{"compound": "gas-phase dissociative ionization e⁻ + InPhCl2 → InPhCl + Cl⁺ + 2 e⁻", "method": "CCSD(T)//ωB97X-D3(BJ)", "remark": "not checked against measurements", "thermodynamic threshold energy at 0 K [eV]": 16.85}